First-principles data

r2SCAN+rVV10 on rev-vdW-DF2 geometries gives an ordered monolayer of the silanetriol C4H12O3Si (O-H* + R-Si(OH)3 → O-Si(OH)2R* + H2O, R = butyl) on α-quartz SiO2(10-10) with 7.6 vicinal silanols per nm² (packing density 3.82 molecules/nm², 1 per supercell) (remark: not checked against measurements; the silanes aren't cross-linked) a reaction energy per molecule (from the uncoated surface and the gas, negative if favourable) of -0.90 eV.
BEEF-vdW on rev-vdW-DF2 geometries gives an ordered monolayer of the carboxylic acid C12H25NO2 (R-COOH → RCOO* + ½ H2, R = 11-aminoundecyl) on bare (111)-oriented gold surface (packing density 3.92 molecules/nm², 2 per supercell) (remark: not checked against measurements; without the herringbone reconstruction) a reaction energy per molecule (from the uncoated surface and the gas, negative if favourable) of -0.05 eV and a work function of the uncoated surface of 5.39 eV.
BEEF-vdW on rev-vdW-DF2 geometries predicts that an ordered monolayer of the amine C10H6F17N (R-NH2 → RNH2*, R = 1H,1H,2H,2H-perfluorodecyl) on bare (0001)-oriented rhenium surface (packing density 3.05 molecules/nm², 1 per supercell) (remark: not checked against measurements) has a reaction energy per molecule (from the uncoated surface and the gas, negative if favourable) of -1.37 eV and a work function of the uncoated surface of 5.23 eV.
r2SCAN+rVV10 on rev-vdW-DF2 geometries gives an ordered monolayer of the phosphonic acid C2H7O3P (R-PO(OH)2 → RPO3H* + ½ H2, R = ethyl) on pristine (110) face of NiAl (packing density 4.33 molecules/nm², 1 per supercell) (remark: not checked against measurements) a reaction energy per molecule (from the uncoated surface and the gas, negative if favourable) of -2.47 eV and a work function of the uncoated surface of 4.90 eV.
BEEF-vdW on rev-vdW-DF2 geometries gives an ordered monolayer of the amine C4H11N (R-NH2 → RNH2*, R = butyl) on pristine (110) face of RuAl (packing density 3.19 molecules/nm², 2 per supercell) (remark: not checked against measurements; r2SCAN+rVV10's magnetism here may be an artefact) a reaction energy per molecule (from the uncoated surface and the gas, negative if favourable) of -0.97 eV and a work function of the uncoated surface of 4.91 eV.
r2SCAN+rVV10 on rev-vdW-DF2 geometries gives an ordered monolayer of the amine C4H11N (R-NH2 → RNH2*, R = butyl) on bare monoclinic ZrO2(001) (2.48 molecules per nm², 2 per cell) (remark: not checked against measurements; the surface may rebuild to a lower form; includes a rearrangement of the surface) a reaction energy per molecule (from the uncoated surface and the gas, negative if favourable) of -2.01 eV.
r2SCAN+rVV10 on rev-vdW-DF2 geometries predicts that an ordered monolayer of the amine C4H11N (R-NH2 → RNH2*, R = butyl) on bare (111)-oriented silver surface (packing density 5.56 molecules/nm², 2 per supercell) (remark: not checked against measurements; not every molecule is bonded to the surface) has a reaction energy per molecule (from the uncoated surface and the gas, negative if favourable) of -0.89 eV.
optB88-vdW on rev-vdW-DF2 geometries gives an ordered monolayer of the sulfonic acid C8H18O3S (R-SO3H → RSO3* + H*, R = octyl, H* on a surface anion) on pristine (110) surface of rutile GeO$_{2}$ (packing density 3.74 molecules/nm², 2 per supercell) (remark: not checked against measurements; sensitive to the slab's thickness) a reaction energy per molecule (from the uncoated surface and the gas, negative if favourable) of -2.93 eV.
r2SCAN+rVV10 on rev-vdW-DF2 geometries predicts that an ordered monolayer of the thiol C11H25NS (R-SH → RS* + H*, R = 11-aminoundecyl, H* on a surface anion) on bare (101) surface of anatase TiO$_{2}$ (packing density 2.58 molecules/nm², 1 per supercell) (remark: not checked against measurements; protons moved, so the layer isn't quite the equation's product) has a reaction energy per molecule (from the uncoated surface and the gas, negative if favourable) of -1.83 eV.
optB88-vdW on rev-vdW-DF2 geometries predicts that an ordered monolayer of the aminosilane C22H49NSi (O-H* + R-SiMe2(NMe2) → O-SiMe2R* + HNMe2, R = octadecyl) on hydroxylated monoclinic HfO2(001), with 7.6 bridging OH per nm² (2.53 molecules per nm², 2 per cell) (remark: not checked against measurements) has a reaction energy per molecule (from the uncoated surface and the gas, negative if favourable) of -2.75 eV.
BEEF-vdW on rev-vdW-DF2 geometries predicts that an ordered monolayer of the phosphonic acid C18H39O3P (R-PO(OH)2 → RPO3H* + ½ H2, R = octadecyl) on bare (0001)-oriented ruthenium surface (packing density 3.17 molecules/nm², 1 per supercell) (remark: not checked against measurements) has a reaction energy per molecule (from the uncoated surface and the gas, negative if favourable) of -2.40 eV and a work function of the uncoated surface of 5.23 eV.
rev-vdW-DF2 gives an ordered monolayer of the carboxylic acid C13H23F3O2 (R-COOH → RCOO* + ½ H2, R = 12,12,12-trifluorododecyl) on bare W(110) (4.72 molecules per nm², 1 per cell) (remark: not checked against measurements; a carboxylate has bent over, and binds through its carbon too) a reaction energy per molecule (from the uncoated surface and the gas, negative if favourable) of -3.18 eV and a reaction energy per area (from the uncoated surface and the gas, negative if favourable) of -15.0 eV/nm².
BEEF-vdW on rev-vdW-DF2 geometries predicts that an ordered monolayer of the carboxylic acid C5H10O2 (R-COOH → RCOO* + ½ H2, R = butyl) on bare (111)-oriented rhodium surface (packing density 4.6 molecules/nm², 2 per supercell) (remark: not checked against measurements) has a reaction energy per molecule (from the uncoated surface and the gas, negative if favourable) of -0.76 eV and a work function of the uncoated surface of 5.36 eV.
r2SCAN+rVV10 on rev-vdW-DF2 geometries gives an ordered monolayer of the phosphonic acid C8H19O3P (R-PO(OH)2 → RPO3* + H2, R = octyl) on bare (111)-oriented iridium surface (packing density 4.49 molecules/nm², 2 per supercell) (remark: not checked against measurements; a thicker slab probably binds a little more strongly) a reaction energy per molecule (from the uncoated surface and the gas, negative if favourable) of -1.77 eV.
optB88-vdW on rev-vdW-DF2 geometries predicts that an ordered monolayer of the sulfonic acid C8H18O3S (R-SO3H → RSO3* + H*, R = octyl, H* on a surface anion) on bare wurtzite ZnO(10-10) (2.39 molecules per nm², 2 per cell) (remark: not checked against measurements) has a reaction energy per molecule (from the uncoated surface and the gas, negative if favourable) of -3.61 eV.
BEEF-vdW on rev-vdW-DF2 geometries predicts that an ordered monolayer of the aminosilane C15H33NSi (O-H* + R-SiMe2(NMe2) → O-SiMe2R* + HNMe2, R = undec-10-enyl) on hydroxylated (0001) surface of α-Al$_{2}$O$_{3}$ with a bridging OH coverage of 15.3 per nm² (packing density 2.04 molecules/nm², 2 per supercell) (remark: not checked against measurements) has a reaction energy per molecule (from the uncoated surface and the gas, negative if favourable) of -0.60 eV.
BEEF-vdW on rev-vdW-DF2 geometries predicts that an ordered monolayer of the thiol C12H10S (R-SH → RS* + ½ H2, R = biphenyl-4-yl) on bare (111)-oriented aluminum surface (packing density 3.63 molecules/nm², 1 per supercell) (remark: not checked against measurements; a thicker slab binds a little more weakly) has a reaction energy per molecule (from the uncoated surface and the gas, negative if favourable) of -1.40 eV.
rev-vdW-DF2 gives an ordered monolayer of the sulfonic acid C4H10O3S (R-SO3H → RSO3* + ½ H2, R = butyl) on bare (111)-oriented nickel surface (packing density 3.21 molecules/nm², 1 per supercell) (remark: not checked against measurements) a reaction energy per molecule (from the uncoated surface and the gas, negative if favourable) of -1.39 eV, a reaction energy per area (from the uncoated surface and the gas, negative if favourable) of -4.5 eV/nm² and a work function of the uncoated surface of 5.36 eV.
r2SCAN+rVV10 on rev-vdW-DF2 geometries gives an ordered monolayer of the phosphonic acid C11H23O3P (R-PO(OH)2 → RPO3H* + ½ H2, R = undec-10-enyl) on bare (111)-oriented platinum surface (packing density 4.28 molecules/nm², 2 per supercell) (remark: not checked against measurements) a reaction energy per molecule (from the uncoated surface and the gas, negative if favourable) of -1.83 eV and a work function of the uncoated surface of 5.84 eV.
optB88-vdW on rev-vdW-DF2 geometries gives an ordered monolayer of the thiol C4H10S (R-SH → RS* + H*, R = butyl, H* on a surface anion) on bare tetragonal SrTiO3(001), TiO2-ended (packing density 4.95 molecules/nm², 3 per supercell) (remark: not checked against measurements; protons moved, so the layer isn't quite the equation's product) a reaction energy per molecule (from the uncoated surface and the gas, negative if favourable) of -1.52 eV.
rev-vdW-DF2 predicts that an ordered monolayer of the thiol C6H5F9S (R-SH → RS* + H*, R = 1H,1H,2H,2H-perfluorohexyl, H* on a surface anion) on pristine (10-10) face of AlN (packing density 3.24 molecules/nm², 1 per supercell) (remark: not checked against measurements) has a reaction energy per molecule (from the uncoated surface and the gas, negative if favourable) of -3.50 eV and a reaction energy per area (from the uncoated surface and the gas, negative if favourable) of -11.3 eV/nm².
BEEF-vdW on rev-vdW-DF2 geometries gives an ordered monolayer of the alkyne C6H10 (R-C≡CH → RCC* + ½ H2, R = butyl) on bare (110)-oriented tantalum surface (packing density 4.35 molecules/nm², 1 per supercell) (remark: not checked against measurements) a reaction energy per molecule (from the uncoated surface and the gas, negative if favourable) of -3.80 eV and a work function of the uncoated surface of 5.01 eV.
r2SCAN+rVV10 on rev-vdW-DF2 geometries gives an ordered monolayer of the phosphonic acid C7H9O3P (R-PO(OH)2 → RPO3H* + ½ H2, R = benzyl) on pristine (100) face of TiN (packing density 3.2 molecules/nm², 2 per supercell) (remark: not checked against measurements) a reaction energy per molecule (from the uncoated surface and the gas, negative if favourable) of -3.71 eV and a work function of the uncoated surface of 2.79 eV.
rev-vdW-DF2 gives an ordered monolayer of the sulfonic acid C10H5F17O3S (R-SO3H → RSO3* + H*, R = 1H,1H,2H,2H-perfluorodecyl, H* on a surface anion) on bare rutile SnO2(110) (3.11 molecules per nm², 2 per cell) (remark: not checked against measurements; sensitive to the slab's thickness) a reaction energy per molecule (from the uncoated surface and the gas, negative if favourable) of -3.15 eV and a reaction energy per area (from the uncoated surface and the gas, negative if favourable) of -9.8 eV/nm².